DFT results

manganese aluminium boride MAB phase in #65 | DFT (PBEsol) | density 5.94 g/cm³ | energy above competing phases -79 meV/atom | states at Fermi level 0.38 per eV per atom
antiperovskite InNi3N | r2SCAN meta-GGA | density 8.96 g/cm³ | energy above competing phases -37 meV/atom | cohesive energy 4.37 eV/atom | states at Fermi level 0.30 per eV per atom